Compound, Theory, Remark, log10 kf(200 °C) in s⁻¹, log10 kf(300 °C) in s⁻¹, log10 kf(400 °C) in s⁻¹, "log10(k_rev/s⁻¹) at 300 °C, per site at unit coverages"
reaction NiO(Cp)* → NiO* + (Cp)* on Ni(111), harmonic transition-state theory on r²SCAN+rVV10//rev-vdW-DF2, the same calculation in rev-vdW-DF2 missed its lab check on barriers, 8.2, 9.1, 9.7, 10.0
the reaction CH2NH2* → CH2* + NH2* on Mo/N-terminated β-Mo2N(001), harmonic transition-state theory on rev-vdW-DF2, this method missed its lab check on barriers; the program warned about an electronic state, 2.1, 4.1, 5.5, -2.3